Simulation summary

At the DFT-PBEsol level, Cs2NaScH6 [Fm-3m] (remark: without LO-TO splitting) shows a highest-frequency Γ mode without LO–TO splitting of 1311 1/cm.
At the DFT-PBEsol level, Cu2SiSe3 [Cmc2_1] (remark: without LO-TO splitting) shows a highest-frequency Γ mode without LO–TO splitting of 420 1/cm.
According to DFT-PBEsol, AgCu2Al2 [P4/mbm] (remark: without LO-TO splitting) has a highest-frequency Γ mode without LO–TO splitting of 342 1/cm.
At the PET-MAD-S 1.6 (machine-learned potential) level, YRu4P2 [P4_2/mnm] (remark: without LO-TO splitting) shows a highest-frequency Γ mode without LO–TO splitting of 367 1/cm.
At the MEAM (force field) level, Mn2Fe [C2/m] (remark: without LO-TO splitting) shows a highest-frequency Γ mode without LO–TO splitting of 241 1/cm.
According to SevenNet-0 (machine-learned potential), pseudobrookite Sc2TiO5 (remark: without LO-TO splitting) has a highest-frequency Γ mode without LO–TO splitting of 756 1/cm.
At the DFT-PBEsol level, Sc4FeBi [C2/c] (remark: without LO-TO splitting) shows a highest-frequency Γ mode without LO–TO splitting of 277 1/cm.
According to DFT-PBEsol, Y2HfN3 [I4/mmm] (remark: without LO-TO splitting) has a highest-frequency Γ mode without LO–TO splitting of 560 1/cm.